According to transition-state theory on rev-vdW-DF2//r2SCAN+rVV10, Mo(CO)6 adsorbed on a full inhibitor layer of methanethiol (bound by MeSH → CH3S* + ½ H2; 7.8 per nm²), less one molecule per cell, on clean molybdenum (110) surface (1.54 nm² cell, gas at 10 Pa) (remark: not checked against measurements; with estimated vibrations) has a log10 θ_mol,eq (fractional, non-reactive) at 250 °C of -10.1. At the r2SCAN on r2SCAN+rVV10 geometries level, a surface Si atom (bonded to 3 Co and 2 Si, and to O of the adsorbate; level with the adsorbate-free surface's top heavy atom) beside intact adsorbed acetylacetone (enol) on (111)-oriented CoSi2 with a bare surface ending in the atomic planes Si, Co, Si (coverage 0.91 per nm²) shows an atoms-in-molecules (AIM) charge on Si in the ground state of 1.21 e and a final-state partial charge on Si from Bader analysis, including the charge of the core hole of 0.39 e.